Calculated properties

| crystal | space group | system | theory | remark | result |
|---|---|---|---|---|---|
| C14H10N2 | P21/c | - | HSE06+D3(BJ) | - | lowest zone-center optical phonon frequency (negative if imaginary) 50.24 cm⁻¹ |
| intermetallic Mg2Y2Pt3 | R-3m | - | PET-OMat-S (machine-learned potential) | - | lowest zone-center optical phonon frequency (negative if imaginary) 55.24 cm⁻¹ |
| CdSbS2Cl | C2/m | - | PBEsol | - | lowest zone-center optical phonon frequency (negative if imaginary) 37.95 cm⁻¹; mean clamped-ion dielectric constant 8.480; directionally averaged long-wavelength refractive index 2.912 |
| indium copper oxide In4CuO7 | C2/m | - | MACE-MPA-0 (machine-learned potential) | - | lowest zone-center optical phonon frequency (negative if imaginary) -155.5 cm⁻¹ |
| intermetallic Hg3PdGa2Al3 | P-62m | - | r²SCAN | - | lowest zone-center optical phonon frequency (negative if imaginary) 29.74 cm⁻¹ |
| CS14 | R-3m | at 6 gigapascals | rVV10 | - | lowest zone-center optical phonon frequency (negative if imaginary) 38.20 cm⁻¹ |
| intermetallic Mn5Pd | Amm2 | - | SevenNet-0 (machine-learned potential) | - | lowest zone-center optical phonon frequency (negative if imaginary) 81.37 cm⁻¹ |
| C6H16Cu2N2O12 | P-1 | at 1 gigapascals | MACE-MPA-0+D3(BJ) (machine-learned potential) | - | lowest zone-center optical phonon frequency (negative if imaginary) 53.79 cm⁻¹ |
| As4GeS8 | F-43m | - | PBEsol | - | lowest zone-center optical phonon frequency (negative if imaginary) 66.89 cm⁻¹; lowest photon energy hν with α ≥ 10 μm⁻¹ 1.597 eV; power reflection coefficient at 589 nm 40.38 %; real refractive index (589 nm) 4.346; optical constant k at λ = 589 nm 0.762; real refractive index (193 nm) 1.238 |
| intermetallic Fe7Ni | Cmmm | - | EAM (force field) | - | lowest zone-center optical phonon frequency (negative if imaginary) 28.11 cm⁻¹ |
| Cs2GeTe2 | Ibam | - | PET-OMAD-S+D3(BJ) (machine-learned potential) | - | lowest zone-center optical phonon frequency (negative if imaginary) -34.26 cm⁻¹ |
| C9H4IN3S2 | P21/c | - | rVV10 | doubtful: it relaxed to a cell whose proportions differ from the given one's by over 8% | lowest zone-center optical phonon frequency (negative if imaginary) 17.46 cm⁻¹ |
| Sc4SiSe3 | Cmmm | - | PBEsol | - | lowest zone-center optical phonon frequency (negative if imaginary) 96.06 cm⁻¹ |
| Ga7N3P3As | Imm2 | - | PET-OMAD-S (machine-learned potential) | - | lowest zone-center optical phonon frequency (negative if imaginary) 54.57 cm⁻¹ |
| intermetallic La6Pt2Au | P-31m | - | PET-OMat-S (machine-learned potential) | - | lowest zone-center optical phonon frequency (negative if imaginary) 31.39 cm⁻¹ |
| strontium manganese fluoride Sr2MnF6 | Cmce | - | SevenNet-0 (machine-learned potential) | - | lowest zone-center optical phonon frequency (negative if imaginary) -86.09 cm⁻¹ |
| intermetallic PuRu | Pm-3m | +2.4% [110] uniaxial strain, lateral dimensions fixed | r²SCAN | doubtful | lowest zone-center optical phonon frequency (negative if imaginary) 119.2 cm⁻¹ |
| calcium tin telluride CaSn2Te3 | P-3m1 | - | BEEF-vdW | - | lowest zone-center optical phonon frequency (negative if imaginary) 29.81 cm⁻¹ |
| intermetallic PdZn2Al | P63/mmc | - | PET-OMat-S (machine-learned potential) | - | lowest zone-center optical phonon frequency (negative if imaginary) 51.57 cm⁻¹ |
| InGa3SbAs3 | P3m1 | - | PET-OMat-S (machine-learned potential) | - | lowest zone-center optical phonon frequency (negative if imaginary) 31.19 cm⁻¹ |
| intermetallic CrNi3 | Pmmm | - | MEAM (force field) | - | lowest zone-center optical phonon frequency (negative if imaginary) 136.3 cm⁻¹ |
| Ba4PbBr10 | I4/m | - | PET-OMat-S (machine-learned potential) | - | lowest zone-center optical phonon frequency (negative if imaginary) 29.42 cm⁻¹ |
| lithium lead fluoride Li2PbF6 | R3 | - | PBEsol | - | lowest zone-center optical phonon frequency (negative if imaginary) 128.4 cm⁻¹; mean clamped-ion dielectric constant 2.429; directionally averaged long-wavelength refractive index 1.559; n_e − n_o -0.060 |
| intermetallic Fe5Co2Ni | R3m | - | PET-OMat-S (machine-learned potential) | - | lowest zone-center optical phonon frequency (negative if imaginary) 136.2 cm⁻¹ |
| lead selenide Pb5Se7 | C2/m | - | PET-OMat-S (machine-learned potential) | - | lowest zone-center optical phonon frequency (negative if imaginary) -52.95 cm⁻¹ |
| RbLiSe | P4/nmm | -2.4% uniaxial strain along [100] | rev-vdW-DF2 | - | lowest zone-center optical phonon frequency (negative if imaginary) 64.67 cm⁻¹ |
| intermetallic Co4Ag | R-3m | - | EAM (force field) | - | lowest zone-center optical phonon frequency (negative if imaginary) 60.52 cm⁻¹ |
| In3Ga2Sb4As | I-4m2 | - | PET-OMat-S (machine-learned potential) | - | lowest zone-center optical phonon frequency (negative if imaginary) 34.83 cm⁻¹ |
| intermetallic Pt8Pb | I4/mmm | - | GFN1-xTB (tight binding) | - | lowest zone-center optical phonon frequency (negative if imaginary) 52.81 cm⁻¹ |
| Cu4S3Se | P-4m2 | - | PBEsol | - | lowest zone-center optical phonon frequency (negative if imaginary) 65.63 cm⁻¹ |
| cadmium bromide CdBr2 | - | isolated sheet, uniaxially strained in-plane by +1%, normal to a shortest lattice vector | r²SCAN | - | lowest zone-center optical phonon frequency (negative if imaginary) 74.67 cm⁻¹ |
| C18H14O2Se2 | P-1 | at 2 gigapascals | rVV10 | - | lowest zone-center optical phonon frequency (negative if imaginary) 53.91 cm⁻¹ |